First-principles data

Compound, Space group, Method, Result
Ca3Ru4Si4, I-43m, r²SCAN, average QTAIM atomic volume of Ca 13.7 Å³; average QTAIM atomic volume of Ru 22.4 Å³; average QTAIM atomic volume of Si 18.1 Å³
Tb2Re3Si5, P4/mnc, r²SCAN, average QTAIM atomic volume of Tb 16.0 Å³; average QTAIM atomic volume of Re 19.5 Å³; average QTAIM atomic volume of Si 15.1 Å³